First-principles data

Calculations on a wurtzite-phase Zn0.67Mg0.33O (0001) layer between two grounded Al-terminated NiAl (001) contacts (8 cation monolayers (ML), ordered zigzag-chain arrangement of the rarer cation, CsCl-type NiAl lattice-matched to the film by strain, one domain) with r²SCAN+rVV10 (remark: not checked against measurements) yield a lower principal epitaxial strain of the electrode on the film (tensile positive) of -1.9 % and a major principal strain imposed on the electrode to fit the film (positive in tension) of 2.0 %.

Calculations on a wurtzite-phase Al0.86Sc0.14N (0001) layer between two grounded N-terminated TaN (111) contacts (t_FE = 8 cation layers, ordered alloy (minority-cation zigzag chains), B1-TaN strained to match the FE, single domain, abrupt electrode/FE interfaces) with r²SCAN+rVV10 (remark: not checked against measurements) yield a lower principal epitaxial strain of the electrode on the film (tensile positive) of 2.0 % and a major principal strain imposed on the electrode to fit the film (positive in tension) of 2.3 %.